Calculated properties

Calculations on EuMg(CO3)2 [R-3, no. 148] with r²SCAN yield a CBM effective mass of 1.10 m_0.